## diamond cubic silicon, gallium-vacancy complex, charge 0, spin 1/2, about Cs symmetry, nucleus: Si with 4 Si at 2.36 Å, 5.92 Å from the atom with the most spin
PBEsol on HSE06 geometries results
remark: the isotropic part lacks core polarization
isotropic ²⁹Si hyperfine parameter A_iso: -13.2 MHz
axial spin-dipolar term b of the ²⁹Si A-tensor (A∥ = a_iso + 2b): -1.38 MHz

## 4H-silicon carbide, substitutional boron on the carbon site, 4H polytype, charge +1, spin 1, on the quasi-cubic site of C, about Cs symmetry, nucleus: Si with 3 C at 1.86 to 1.89 Å and 1 B at 2.01 Å, 2.01 Å from the atom with the most spin, mean of 2 alike
PBEsol on HSE06 geometries results
remark: the ground state is unsure; the isotropic part lacks core polarization
isotropic ²⁹Si hyperfine parameter A_iso: -3.14 MHz
axial spin-dipolar term b of the ²⁹Si A-tensor (A∥ = a_iso + 2b): -6.75 MHz